PBEsol + harmonic transition-state theory on rescaled r2SCAN geometries and vibrations run on Nb4N3 (I4/mmm), migration of the oxygen interstitial, at rest O takes a site of N and pushes that atom out, in the fastest direction, within the (001) plane, under 1 bar each of H2O and H2, as if the solution stayed dilute and no compound formed (remark: not checked against measurements; the lowest interstitial has a host atom off its site, which may take a high barrier to reach; in the undisturbed crystal it would dissolve less, bind to vacancies more strongly and perhaps move faster; one saddle of the network is mostly a move of host atoms, with an assumed prefactor; a lower path may have been missed; reaching this path from the most stable site may cost more; beyond the dilute limit, so only a formal value) finished: log10 permeability in atoms/(m·s) at 100 °C = -23.4, log10 permeability in atoms/(m·s) at 400 °C = -3.8, log10 permeability in atoms/(m·s) at 800 °C = 5.5
r2SCAN+rVV10 run on (10-10) surface of GaN, capped with one NH2 per top-layer Ga and one H per top-layer N, after uptake of 4.1 HCl per nm², 0.99 nm² cell finished: vacuum potential energy step change from the unmodified surface, relative to the deep-slab potential = 2.46 eV
TASK run on a regular Si-Si bond with added OH near the interface of SiO2 on Si0.75Ge0.25(001) strained to Si, 1.6 Å into the Si0.75Ge0.25 from interface 1 (remark: one site in one model; a lower structure may be missing; its depth differs with its charge; the same calculation in HSE06 missed its lab check) finished: energy of the +1/-1 transition level relative to the valence-band edge of Si0.75Ge0.25 = 0.69 eV
HSE06+rVV10 on r2SCAN+rVV10 geometries run on one Ca atom on free-standing monolayer 1T-SnS2 with two S vacancies, one in each face and as close as they can be (remark: the same calculation in r2SCAN+rVV10 missed its lab check; may not be converged) finished: saddle-point energy for passing through, measured from the free-atom limit = -2.17 eV, energy at the top of the pass-through path measured from the adatom state on the pristine monolayer = 1.63 eV
LAK on r2SCAN geometries run on low-density a-InGaZnO4 (ρ = 4.75 g/cm³), O atom (bonded to 2 In and 1 Zn; 2.88 Å from the defect) at an O vacancy holding one H (charge +1; as H on metal; the missing O was bonded to 2 In and 1 Ga; nearest metals Ga at 1.7 Å, In at 2.2 Å, In at 2.3 Å, Ga at 3.0 Å and Zn at 3.1 Å) (remark: such values missed their lab check; a learned potential made the glass) finished: ¹⁷O NMR quadrupolar coupling parameter C_Q = 4.77 MHz
r2SCAN+rVV10 run on PH3 adsorbed on the hydroxylated (0001) surface of α-Al2O3 carrying 5.1 terminal and 5.1 bridging OH per nm², coverage 0.73 per nm², intact finished: smallest interatomic distance between non-bonded adsorbate P and surface H atoms = 2.24 angstrom, maximum change in P–H bond length upon adsorption = -0.007 angstrom
HSE06 on r2SCAN geometries run on non-crystalline In-Zn oxide of metal composition In:Zn = 1:3, In atom (with a share of the trapped electrons; neighbours O at 2.13, 2.20, 2.22 and 2.29 Å; nearest metal In at 2.85 Å; 2.49 Å from the defect) at interstitial H (charge -1; as a hydroxyl; nearest metals Zn at 2.5 Å, In at 2.5 Å, Zn at 2.6 Å, In at 2.7 Å and Zn at 2.7 Å) (remark: such values missed their lab check, which had only other elements; a learned potential made the glass; it may ionize in a larger cell; metals trap two of the electrons, and in HSE06 such forms are almost never as stable as charge +1; the sign means little, as η is near 1) finished: ¹¹⁵In quadrupolar coupling constant C_Q = -225 MHz, asymmetry η_Q of the quadrupole coupling tensor = 0.87
ωB97M-V//ωB97X-D3(BJ) run on gaseous As(NEt2)2, name: bis(diethylamido)arsenic (remark: not checked against measurements) finished: adiabatic ionization energy = 5.67 eV
DFT (PBEsol) run on single Mo adatom on one pseudomorphic layer of Ru grown on Pt(111) (remark: not checked against measurements; the added element's arrangement is assumed) finished: adatom migration barrier for hopping in the most favourable direction = 0.402 eV, activation energy for adatom exchange with a surface atom = 0.949 eV
RPBE//rev-vdW-DF2 run on RuCl2(CO)3 on CH3CH(CH2)CH3-covered, Al-terminated RuAl(100) (CH3CH(CH2)CH3 coverage 1.9 nm⁻²), 1.07 nm² cell (remark: the same calculation in rev-vdW-DF2 missed its lab check on clean surfaces; it may split as it lands) finished: E_ad (negative = bound) = -2.75 eV
rev-vdW-DF2 run on Mo(110) (clean), band of the rock of CH3 bonded to N (the highest in wavenumber of 4 such; one mode per cell) at the reacting site after the step SiMe3(NMe2) → SiMe3* + NMe2*, 1.1 nm² cell (remark: not checked against measurements; the product may have lower forms) finished: integrated IR absorption intensity per cell, polarised along the surface normal = 3.5 km/mol
LAK on r2SCAN geometries run on amorphous In-Ga-Zn oxide (In:Ga:Zn = 1:3:6), Zn atom (neighbours O at 1.83, 1.89 and 1.99 Å; nearest metal Zn at 2.82 Å; 2.47 Å from the defect) at an O vacancy (charge +2; the missing O was bonded to 1 Ga and 3 Zn; nearest metals Zn at 2.0 Å, Zn at 2.5 Å, Zn at 2.8 Å, Zn at 2.8 Å and Ga at 3.0 Å) (remark: such values missed their lab check; a learned potential made the glass; includes a lasting rearrangement of the glass) finished: ⁶⁷Zn quadrupole coupling constant (C_Q) = 49.5 MHz, asymmetry η_Q of the quadrupole coupling tensor = 0.66
DD-PBE0 on HSE06 geometries run on 2H-AlN, gallium–vacancy defect pair (Ga_Al–V_N), charge 0, spin 1/2, about C1 symmetry, nucleus: N with 3 Al at 1.86 to 1.87 Å and 1 Ga at 1.99 Å, 1.99 Å from the atom with the most spin finished: ¹⁴N Fermi contact hyperfine constant = 25.3 MHz, nitrogen-14 anisotropic hyperfine parameter (A∥ − a)/2 = 3.13 MHz, ¹⁴N quadrupole coupling constant e²qQ/h = 0.90 MHz, atomic spin population (Voronoi partitioning) = 0.068 electrons
DD-PBE0 on HSE06 geometries run on diamond cubic Si (Fd-3m), selenium–tellurium defect pair (Se_Si–Te_Si), charge +1, spin 1/2, about C3v symmetry, nucleus: Si with 3 Si at 2.33 to 2.35 Å and 1 Te at 2.57 Å, 4.83 Å from the atom with the most spin, mean of 3 alike (remark: probably depends on the cell's size; sensitive to the k-mesh) finished: atomic spin population (Voronoi partitioning) = 0.014 electrons
TASK run on Cu_Ga defect near the interface between amorphous Al2O3 and the amorphous InGa3Zn2O8 beneath it, 0.4 Å into the amorphous InGa3Zn2O8 from interface 1, at a site bonded to 4 O (remark: one site in one model; the glass itself may hold the carrier; includes a wider rearrangement of the stack; involves a charge at which the stack's own anions bond to each other; not converged with the cell's size; an unsure charge correction; a broken-symmetry spin state; its depth differs with its charge) finished: (+4/-1) charge transition level above the a-InGa3Zn2O8 VBM = 0.30 eV
PBEsol ΔSCF on r2SCAN+rVV10 geometries run on bare (101) surface of anatase TiO2, surface Ti atom (bonded to 5 O, and to I of the adsorbate; 0.6 Å below the adsorbate-free surface's top heavy atom) beside reacted SiH2I2 (split into H2ISi (on O and Ti) and I (on Ti)), coverage 0.86 per nm² (remark: its lab check passed, but had no case like this; other products may be lower; less sure for a transition metal in a compound) finished: Ti 2p3/2 chemical shift referenced to the substrate's own Ti 2p3/2 line = -0.20 eV